DFT-r2SCAN gives Mn substituting for Mg in MgV2O4 [I41/amd] (1 in 4) (remark: not the ground state) an a-axis lattice constant of 5.972 Å, a cell length c of 8.365 Å, an average distance from the dopant site to its 4 nearest neighbors of 2.019 Å and a ΔV_atom/V_atom of 0.993 %.
HSE12 gives MgTiIrAl [F-43m] a calculated bandgap of 1.88 eV.
optB88-vdW gives a neutral Ba vacancy defect in BaMg11Zn [C2/m] (52-atom cell) an average DOS within approximately ±0.4 eV of the Fermi level of 0.422 states/eV per atom.
PET-MAD-S 1.6 (machine-learned potential) gives As substituting for S (site 3 of 4) in Pb7SnS8 [P4/mmm] (1 in 16) a ΔE_sub of 1.53 eV.
TASK predicts that the (1 0 0) surface plane of SrIr2Si2 [I4/mmm] (12.3 Å film) has a work function φ of 3.78 eV.
DFT (LDA) predicts that a 2D slab of HfSeTe [Pm] (2 layers) has a calculated bandgap of 0.00 eV.
r²SCAN+rVV10 predicts that Ti2ZrMoTe8 [P2/m] (remark: not the ground state) has an a-axis lattice constant of 6.631 Å, a lattice parameter b of 7.628 Å, a cell length c of 6.653 Å, a calculated density of 6.433 g/cm^3, a ⟨dNN⟩ of 2.782 Å and a β angle of the conventional unit cell of 90.03 degrees.
RPA@r²SCAN gives Nb4BC7 [P-6m2] (remark: doubtful: the cell and its end members may not have kept one structure) a mixing enthalpy with respect to P63/mmc NbB2 and P63/mmc NbC2 of -71.05 meV/atom.
DFT-PBEsol gives Y5CS5 [C2/m] an atomic volume of 21.3 Å^3/atom.
DFT-HSE06 gives the (10-11) surface of SrRu2O6 [P-31m] (6.8 Å film) an E_vac − E_VBM of 5.23 eV.
DFT-PBEsol predicts that a (100) thin film of SnAs (about 8 Å thick, with Ga for the outermost Sn) has a work function φ of 4.61 eV.
DFT-PBEsol gives Zr2MoGe2 [P4/mbm] (remark: doubtful) an elastic stiffness c11 of 269.3 GPa and an elastic stiffness c12 of 150.9 GPa.
DFT (LDA) predicts that a neutral Rb vacancy defect in RbScIn2Cl6 [R3] (40-atom cell, from the pure elements) (remark: doubtful: it includes the strain energy of another functional's geometry) has a formation energy of 3.72 eV.
DFT-r2SCAN gives Ta substituting for Nb in 3R-NbSe2 [R3m] (8.33% Ta) (remark: doubtful: the cells may differ in a second way, such as a distortion that only some of them made, so their differences needn't come from the stated change) an average DOS within approximately ±0.4 eV of the Fermi level of 0.622 states/eV per atom.
DFT-r2SCAN gives P substituting for In in hexagonal InN (1 in 24) an a-axis lattice constant of 3.524 Å, a cell length c of 5.708 Å, an average distance from the dopant site to its 4 nearest neighbors of 1.703 Å and a ΔV_atom/V_atom of -1.534 %.
DFT-HSE06 predicts that the (10-10) surface plane of Rb2LiRhBr6 [P-3m1] (6.3 Å film) has a surface energy σ of 0.09 J/m2.
DFT (LDA) predicts that the (1 0 0) surface plane of PtPd6Au2 [C2/m] (16.7 Å film) has an average DOS within approximately ±0.2 eV of the Fermi level of 1.670 states/eV per atom.
DFT (LDA) predicts that the (010) surface of Bi3AsSe3 [P21/m] (4.2 Å film) has an electron affinity of 4.28 eV.
MS1 predicts that Cd substituting for Mg (next to 4 Mg and 12 Zn) in Mg3TiZn8 [P3m1] (1 in 9) (remark: doubtful: it includes the strain energy of another functional's geometry) has a ΔE_sub of 0.34 eV.
WC predicts that the (1 1 0) surface plane of Rb2PdCl3I [Amm2] (10.3 Å film) has an E_vac − E_VBM of 5.08 eV.
DFT-r2SCAN predicts that the (10-10) surface plane of MgLaPd2Ge2 [P-3m1] (3.7 Å film) has a surface energy σ of 1.39 J/m2.
DFT-r2SCAN predicts that a 2D slab of LiO2Cl [P42/ncm] (1 layer) has an electron affinity of 1.28 eV.
PET-MAD-S 1.6+D3(BJ) (machine-learned potential) gives GaAl3InBP6 [Cm] a bulk modulus B0 of 88 GPa.
DFT-r2SCAN gives WAl4 [Cm] an a-axis lattice constant of 5.238 Å, a lattice parameter b of 17.68 Å and a cell length c of 5.197 Å.
DFT-r2SCAN gives MgPb7Se8 [C2/m] an average bond length from Se to its 6 closest atoms of 3.055 Å.
DFT-r2SCAN gives the (0 1 0) surface plane of La2PtCuGe4 [Amm2] (8.7 Å film) a ⟨dNN⟩ of 2.610 Å, a distance between the top and bottom atomic planes of the slab of 7.123 Å and a shortest interatomic distance of 2.393 Å.
DFT-PBEsol predicts that the (1 1 0) surface plane of half-Heusler NiMnSb (8.2 Å film) has a work function φ of 4.42 eV.
DFT-PBEsol predicts that Mn3B2 [P4/mbm] has a bulk modulus B0 of 291 GPa.
rev-vdW-DF2 predicts that a neutral H interstitial in Ba6RhSb2 [P31m] (27-atom cell) has an average DOS within approximately ±0.4 eV of the Fermi level of 0.792 states/eV per atom.
N12-SX predicts that neutral Ge on the Te site (site 8 of 8) in Ge2Bi3SbTe8 [P1] (28-atom cell) has a calculated largest energy gap near the Fermi level of 0.550 eV and a calculated occupied-unoccupied gap of 0.000 eV.
DFT-r2SCAN predicts that Zr10Cu4InGa [Cmmm] has an average bond length from Ga to its 12 closest atoms of 3.096 Å.
OFR2 gives the (1 1 0) surface plane of Ga2GeS [I-42d] (7.9 Å film) an electron affinity of 3.83 eV.